Calculated properties

[r2SCAN] orthorhombic ZrFeCsTe3 (Cmcm): density = 5.55 g/cm³, cohesive energy = 3.86 eV/atom, states at Fermi level = 0.384 per eV per atom
[r2SCAN] orthorhombic ZnCaNa2As2 (Pmc2_1): density = 3.81 g/cm³, cohesive energy = 2.74 eV/atom
[r2SCAN] orthorhombic FeMgLaH5 (Imm2): density = 4.48 g/cm³, energy above competing phases = 84 meV/atom, cohesive energy = 3.13 eV/atom
[r²SCAN+rVV10] LiEuBi (Pnma): density = 7.52 g/cm³, energy above competing phases = -87 meV/atom, cohesive energy = 3.16 eV/atom, states at Fermi level = 0.11 per eV per atom
[PBE] hexagonal Pt3YCa6 (P6_3mc): density = 5.24 g/cm³, energy above competing phases = 15 meV/atom, cohesive energy = 3.96 eV/atom, states at Fermi level = 0.51 per eV per atom
[r2SCAN] Li6Dy4S9 (P3m1): density = 4.30 g/cm³, energy above competing phases = 38 meV/atom
[PBE] rhombohedral AuK3Se2 (R-3c): density = 3.62 g/cm³, energy above competing phases = -62 meV/atom, cohesive energy = 2.81 eV/atom
[r2SCAN] Cs3Ag(CN)2 (P-3m1): density = 3.88 g/cm³, energy above competing phases = 131 meV/atom, cohesive energy = 3.95 eV/atom
[PBE] tetragonal Cr2NdBaO6 (P4/mmm): density = 6.77 g/cm³, energy above competing phases = 45 meV/atom, states at Fermi level = 0.42 per eV per atom
[r²SCAN+rVV10] trigonal Au3KSe2 (P-3m1): density = 8.10 g/cm³, energy above competing phases = 47 meV/atom, cohesive energy = 3.37 eV/atom
[r²SCAN+U] monoclinic RhNiSr2O6 (C2/m): density = 5.67 g/cm³, energy above competing phases = 59 meV/atom
[r2SCAN] trigonal Ir2SrP2 (P3_221): density = 9.55 g/cm³, energy above competing phases = -101 meV/atom, cohesive energy = 5.59 eV/atom
[PBE] monoclinic Cu2SeS4 (C2): density = 2.55 g/cm³, energy above competing phases = 156 meV/atom, cohesive energy = 3.09 eV/atom
[r²SCAN+rVV10] orthorhombic FeLi2Se2 (Ibam): density = 4.08 g/cm³, energy above competing phases = 44 meV/atom, cohesive energy = 3.67 eV/atom
[r²SCAN+U] rhombohedral AlFeO2 (R-3m): density = 4.65 g/cm³, energy above competing phases = 209 meV/atom, states at Fermi level = 0.06 per eV per atom
[r2SCAN] hexagonal Pd2Ni3Ca (P6/mmm): density = 7.79 g/cm³, energy above competing phases = 150 meV/atom, cohesive energy = 4.25 eV/atom, states at Fermi level = 0.75 per eV per atom
[r²SCAN+rVV10] hexagonal LuBr2F (P6_3/mmc): density = 6.43 g/cm³, energy above competing phases = 33 meV/atom, cohesive energy = 4.94 eV/atom
[r2SCAN] Cr3FeB2 (F222): density = 7.02 g/cm³, energy above competing phases = 88 meV/atom, cohesive energy = 4.78 eV/atom, states at Fermi level = 0.67 per eV per atom
[r2SCAN] hexagonal Li8GeO6 (P6_3cm): density = 2.69 g/cm³, energy above competing phases = 4 meV/atom, cohesive energy = 4.31 eV/atom
[r2SCAN] tetragonal SmLaSb (I4/mmm): density = 7.11 g/cm³, energy above competing phases = -9 meV/atom, states at Fermi level = 0.86 per eV per atom
[r²SCAN+rVV10] trigonal La2O2Se (lanthanum oxyselenide) (P-3m1): density = 6.27 g/cm³, energy above competing phases = -113 meV/atom, cohesive energy = 6.79 eV/atom
[r2SCAN] LuScPt2In (P42/mnm): density = 12.10 g/cm³, energy above competing phases = 28 meV/atom, cohesive energy = 5.57 eV/atom, states at Fermi level = 0.56 per eV per atom
[r2SCAN] trigonal Au2Ca6N3Cl (P-3m1): density = 4.99 g/cm³, energy above competing phases = 12 meV/atom, cohesive energy = 4.13 eV/atom
[r2SCAN] Ru2SiB2 (I4/mmm): density = 8.10 g/cm³, cohesive energy = 6.39 eV/atom, states at Fermi level = 0.173 per eV per atom